{"formula": "pristine C54 TiSi2(001)", "case": "surface Ti atom (bonded to 8 Si, and to Cl of the adsorbate; 0.1 Å above the adsorbate-free surface's top heavy atom; one of 2 alike) beside reacted MoOCl4 (split into Cl2Mo (on Si and Ti), O (on Si and Ti) and 2 × Cl (on Ti)), coverage 0.64 per nm²", "xc": "RPBE ΔSCF on r2SCAN+rVV10 geometries", "remark": "its lab check passed, but had no case like this; the thin slab distorts; the surface is metastable, as it has a lower form; its calibration, in a metal, may not carry over; other products may be lower", "Ti 2p3/2 BE (vs. E_F, one-point calibration to experiment) [eV]": 454.21}